Calculated properties

compound & case & method & remark & molecular adsorption energy (negative if bound) [eV] \\
\hline
bare Ru(0001) & (2,4-dimethylpentadienyl)(ethylcyclopentadienyl)ruthenium adsorbed on a full inhibitor layer of acetic acid (bound by AcOH → C2H3O2* + ½ H2; 7.6 per nm²), 1.57 nm² cell & r²SCAN+rVV10 & not checked against measurements & -0.52 \\
bare Cu(111) & (cyclopentadienyl)tris(dimethylamido)hafnium adsorbed on a full inhibitor layer of acetic acid (bound by AcOH → C2H3O2* + ½ H2; 6.7 per nm²), 1.48 nm² cell & rev-vdW-DF2//r²SCAN+rVV10 & not checked against measurements & -0.50 \\
amorphous SiO₂ film surface with an areal OH density of 4.1/nm² & tetrakis(tert-butoxo)hafnium adsorbed on a full inhibitor layer of (dimethylamino)trimethylsilane (bound by SiMe3(NMe2) + H* → SiC3H9* + C2H7N; 2.8 per nm²), simulation cell cross-section 1.45 nm² & rev-vdW-DF2//r²SCAN+rVV10 & not checked against measurements; one patch of a glass that a learned potential made; the slab has a lower form & -0.74 \\
amorphous Al2O3 with 7.2 OH per nm² & pivalic acid adsorbed, 1.11 nm² cell & HSE06-D3(BJ)//r²SCAN+rVV10 & not checked against measurements; includes a surface proton's move; one patch of a glass that a learned potential made; the slab has a lower form & -1.56 \\
amorphous Si₃N₄ with surface densities of 4.3 NH₂ and 4.3 NH per nm² & tricarbonyl(trimethylenemethane)ruthenium adsorbed on a full inhibitor layer of CF3COOH (bound by CF3COOH + NH2* → C2O2F3* + NH3; 3.4 per nm²), simulation cell cross-section 1.16 nm² & HSE06-D3(BJ)//r²SCAN+rVV10 & not checked against measurements; one patch of a glass that a learned potential made; the slab has a lower form & -0.44 \\
bare Co(0001) slab & bis(cyclopentadienyl)cobalt adsorbed on a full inhibitor layer of bis(dimethylamino)dimethylsilane (bound by SiMe2(NMe2)2 → SiC6H17N2* + ½ H2; 0.7 per nm²), simulation cell cross-section 1.47 nm² & optB88-vdW//r²SCAN+rVV10 & not checked against measurements & -1.19 \\
bare W(110) slab & MoCl5 adsorbed on a full inhibitor layer of 1,2,4-triazole (bound by triazole → C2H3N3*; 2.7 per nm²), less one molecule per cell,, simulation cell cross-section 1.48 nm² & rev-vdW-DF2//r²SCAN+rVV10 & not checked against measurements & -6.20 \\
OH-covered wurtzite CoO(0001) (5.7 bridging OH/nm²) as a model for the native oxide on Co & bis(ethylcyclopentadienyl)ruthenium adsorbed on a full inhibitor layer of butanethiol (bound by BuSH + OH* → C4H9S* + H2O; 5.7 per nm²), simulation cell cross-section 1.40 nm² & optB88-vdW//r²SCAN+rVV10 & not checked against measurements; this method nearly closes the oxide's gap & -0.69 \\